[DFT-LDA] SnPtS4 [P2/m]: conduction-band effective mass = 0.44 m₀
[DFT (PBE)] zirconium titanate [I4_1/a]: conduction-band effective mass = 2.00 m₀